crystal; case; method; remark; core-level O 1s binding-energy shift (relative to its element's mean in the defect-free film) [eV]
amorphous In-Ga-Zn oxide (In:Ga:Zn = 1:3:2); "O atom (neighbours Ga at 1.87 Å (which has 5 O), Ga at 1.90 Å (4 O), Zn at 1.98 Å (4 O); 3.96 Å from the defect) at an O vacancy (charge +2; the missing O was bonded to 1 In, 1 Ga and 1 Zn; nearest metals In at 2.2 Å, Ga at 2.5 Å, Zn at 2.7 Å, Zn at 3.0 Å and Ga at 3.8 Å)"; r2SCAN ΔSCF; "not checked against measurements; a learned potential made the glass; includes a lasting rearrangement of the glass; without the cell's charged background, about 0.2 eV higher per unit of positive charge"; 0.25